## Pt4FeY (P-6m2, no. 187)
DFT-LDA results
electronic density of states near the Fermi level (within about 0.4 eV): 0.996 states/eV per atom
spin polarization P close to the Fermi level: -28.29 %
largest local spin magnetic moment μ_spin: 2.456 μB

## Pt3NaB (P6/mmm, no. 191)
GGA-PBEsol results
electronic density of states near the Fermi level (within about 0.4 eV): 0.286 states/eV per atom

## Ni3Pd3FeMn (Pmmm, no. 47), Li atom occupying a Pd lattice site (Li_Pd) (next to 4 Mn, 4 Ni and 4 Pd), 8.33% Li doping
r²SCAN results
electronic density of states near the Fermi level (within about 0.4 eV): 0.504 states/eV per atom
spin polarization P close to the Fermi level: -46.26 %
total spin moment per cell: 40.97 μB
largest local spin magnetic moment μ_spin: 3.980 μB

## rock-salt NbC (Fm-3m)
GGA-PBEsol results
electronic density of states near the Fermi level (within about 0.4 eV): 0.374 states/eV per atom

## A15 Nb3Ge (Pm-3n), neutral Nb vacancy, 32-atom cell
GGA-PBE results
remark: doubtful: the average over energy may be far from the value at the Fermi level itself, and can even change the other way
electronic density of states near the Fermi level (within about 0.4 eV): 0.925 states/eV per atom

## Ir3RhO8 (P2/m, no. 10), neutral O monovacancy (V_O) (site 2 of 4), periodic cell with 24 atoms
GGA-PBE results
electronic density of states near the Fermi level (within about 0.4 eV): 0.538 states/eV per atom

## Al4Li9 (P-1, no. 2)
DFT-LDA results
electronic density of states near the Fermi level (within about 0.4 eV): 0.259 states/eV per atom

## antiperovskite InLa3C, neutral In monovacancy (V_In), periodic cell with 40 atoms
GGA-PBE results
electronic density of states near the Fermi level (within about 0.4 eV): 0.791 states/eV per atom

## ZrGeS3Se (P3m1, no. 156)
MS2 results
electronic density of states near the Fermi level (within about 0.4 eV): 0.091 states/eV per atom

## ZrHfSi2 (Pmc21, no. 26)
GGA-PBE results
electronic density of states near the Fermi level (within about 0.4 eV): 0.286 states/eV per atom

## Ga3CuCo (P3m1, no. 156), Zn atom occupying a Co lattice site (Zn_Co), 1 in every 6 substituted
GGA-PBE results
electronic density of states near the Fermi level (within about 0.4 eV): 0.310 states/eV per atom

## Si2GeSn (P3m1, no. 156)
MS2 results
electronic density of states near the Fermi level (within about 0.4 eV): 0.069 states/eV per atom

## Si9C (R3m, no. 160), N atom occupying a C lattice site (N_C), 1 in every 4 substituted
GGA-PBEsol results
remark: doubtful
electronic density of states near the Fermi level (within about 0.4 eV): 0.108 states/eV per atom

## PbAu2P2 (Cmcm, no. 63), neutral Au monovacancy (V_Au) (2-fold site), periodic cell with 30 atoms
DFT-LDA results
electronic density of states near the Fermi level (within about 0.4 eV): 0.316 states/eV per atom

## anti-Th3P4-type Bi3La4, Mg atom occupying a Bi lattice site (Mg_Bi), 16.7% Mg doping
r²SCAN results
electronic density of states near the Fermi level (within about 0.4 eV): 1.003 states/eV per atom

## HfTi3Si4 (Pm)
optB88-vdW results
electronic density of states near the Fermi level (within about 0.4 eV): 0.381 states/eV per atom